Simulation summary

step in which adsorbed CH2C(C)CH and adsorbed O react to give adsorbed CH2C(C)C and adsorbed OH on Ru(0001) by RPBE//rev-vdW-DF2 -> energy barrier measured from the isolated adsorbed reactants 1.94 eV
step in which adsorbed CH2CCH and adsorbed O react to give adsorbed CH2CC and adsorbed OH on Cu(111) by r²SCAN+rVV10//rev-vdW-DF2 (remark: the same calculation in rev-vdW-DF2 missed its lab check) -> energy barrier measured from the isolated adsorbed reactants 0.86 eV
reaction Mo((CH3)3CN)2(N(CH3)2)2* + O* → Mo((CH3)3CN)2(CH3NCH2)(N(CH3)2)* + OH* on Mo(110) precovered with 9.1 O per nm², 1.75 nm² cell by rev-vdW-DF2 (remark: this method missed its lab check on clean surfaces' barriers; the layer rearranges into a higher form than its reference, and a lower one may exist) -> energy barrier measured from the isolated adsorbed reactants 1.34 eV
step in which adsorbed CH3NC(CH3)NCH and adsorbed O react to give adsorbed CH3NC(CH3)NC and adsorbed OH on Rh(111) by RPBE//rev-vdW-DF2 -> energy barrier measured from the isolated adsorbed reactants 1.51 eV
ligand-elimination step IrF* + H* → Ir* + HF* on Ir(211) by r²SCAN+rVV10//rev-vdW-DF2 (remark: the same calculation in rev-vdW-DF2 missed its lab check; the saddle is only one stage's, and another may be higher; DFT didn't follow the whole path) -> energy barrier measured from the isolated adsorbed reactants 1.42 eV